DFT results

1. Si(111) covered by 1 ML H (one per top Si atom), etch step (*Si)2SiCl2 + HCl(g) → (*Si)SiCl3 + *SiH (HCl breaking the Si-Si back bond; once the site has reacted with 1 HCl), A = 1.15 nm² per surface cell: HSE06-D3(BJ)//r2SCAN+rVV10 (remark: not checked against measurements) adsorption energy before reaction (negative if bound) -0.25 eV, ΔE from the separated reactants to the product -0.36 eV
2. a-SiO2 surface, OH coverage 4.1 nm⁻², etch step (*O)SiF3 + HCl(g) → *OH + SiClF3(g) (HCl breaking the last Si-O back bond; once the site has reacted with 2 HF), site with one Si atom initially bonded to three F (1.57, 1.57, 1.57 Å) and one O (1.59 Å), 1.45 nm² surface cell: ωB97M-V//r2SCAN+rVV10 with a CCSD(T) cluster correction (remark: not checked against measurements; one patch of a glass that a learned potential made; one site of one small amorphous model; the surface is metastable, as it has a lower form) adsorption energy before reaction (negative if bound) -0.48 eV, ΔE_rxn (separated reactants → separated products) 0.75 eV, reaction energy before product desorption, relative to the separated reactants 0.41 eV
3. (100)-oriented Si0.5Ge0.5 with a 2×1 surface whose dimer atoms each carry one H, etch step H2O2(g) → H2O (near the surface, with no covalent bond to it) + O (on the site's neighbour Si and a further Ge), with the surface's Si-Ge parted (the first reaction of H2O2 near the Si-Si back bond of (*Ge)(*GeH)(*Si)SiH), at a site with one Si that starts bonded to Si at 2.36, Si at 2.36, Si at 2.39 and Ge at 2.41 Å, 1.22 nm² cell: RPBE//r2SCAN+rVV10 (remark: not checked against measurements; one random arrangement of the alloy) reactant adsorption energy (negative if bound) 0.15 eV, reaction energy ΔE_r (product relative to isolated reactants) -3.28 eV
4. fluorinated m-HfO2(-111), F areal density 18.3 × 10¹⁴ cm⁻², ligand transfer F* + Zn(C2H5)2 → C2H5* + ZnF(C2H5), which hands C2H5 to a top Hf atom (originally bonded to 5 F and 3 O), A = 1.31 nm² per surface cell: HSE06-D3(BJ)//r2SCAN+rVV10 (remark: not checked against measurements; the starting site has a lower form; the surface is metastable, as it has a lower form) adsorption energy before reaction (negative if bound) -0.65 eV, ΔE_rxn (separated reactants → separated products) 0.95 eV, reaction energy before product desorption, relative to the separated reactants -0.72 eV, energy to desorb the gaseous product 1.67 eV